Calculated properties

crystal & space group & theory & calculated band gap [eV] \\
\hline
RbAcNb$_2$O$_7$ & No. 123 & HSE06 & 3.10 \\
MoPd5Au4 & P4/mmm & r2SCAN & 0.00 \\
VCrMnGa & No. 216 & HSE06 & 0.00 \\
CaPd$_2$Zn$_3$ & No. 191 & r2SCAN & 0.00 \\
KAuS$_3$ & No. 15 & HSE06 & 2.73 \\
C4H5N5O2 & P21/c & HSE06 & 5.21 \\
Ca$_3$PI$_3$ & No. 214 & HSE06 & 2.90 \\
Pb$_2$CrF$_6$ & No. 2 & HSE06 & 3.76 \\
Li$_2$AgTcF$_8$ & No. 65 & r2SCAN & 0.68 \\
C12H9N3O2S & P-1 & HSE06 & 3.85 \\
YCuSnSe$_3$ & No. 11 & HSE06 & 1.85 \\
CaUO$_3$ & No. 51 & HSE06 & 2.29 \\
Y$_3$Cu$_4$Zn$_4$ & No. 71 & r2SCAN & 0.00 \\
Tl$_2$PbIn$_2$I$_6$ & No. 12 & r²SCAN+rVV10 & 1.81 \\
In$_2$SBr & No. 12 & HSE06 & 1.78 \\
Rb$_3$AgCu$_2$F$_9$ & No. 2 & r²SCAN+U & 0.71 \\